Simulation summary

Q: What does r²SCAN+D3(BJ) give for Y2H2BrI3 [P3m1] (P3m1 order with 20% unlike pairs)?
A: The volume is 25.5 Å³/atom.

Task: estimate the r²SCAN result for V5Cu [P4/mmm].
Answer: volume 13.0 Å³/atom

Task: estimate the GGA-PBEsol result for Co2PtNiSi2 [P-4m2] (remark: without LO-TO splitting).
Answer: top optical phonon 433 cm-1

Task: estimate the GGA-PBEsol result for NdSCl [P4/nmm].
Answer: volume 21.5 Å³/atom